DFT results

Within rev-vdW-DF2 with spin-orbit coupling, double-layer MoSSe with AbA BcB stacking order and S-terminated outer surfaces (planes S, Mo, Se, Se, Mo, S) (layers pressed together at 4 GPa, registry given from bottom to top, anions as capital letters) (remark: not checked against measurements) is found to have an energy difference between the two topmost valence bands at K of 102 meV and a ⟨φ⟩_top − ⟨φ⟩_bottom (layer averages of the electrostatic potential at the atoms) of -73.4 mV.
Within HSE06 on r2SCAN+rVV10 geometries, double-layer WSSe with AbA BcB stacking order and S-terminated outer surfaces (planes S, W, Se, Se, W, S) (layers pressed together at 4 GPa, registry given from bottom to top, anions as capital letters) (remark: not checked against measurements) is found to have an energy difference between the two topmost valence bands at K of 100 meV and a ⟨φ⟩_top − ⟨φ⟩_bottom (layer averages of the electrostatic potential at the atoms) of -72.3 mV.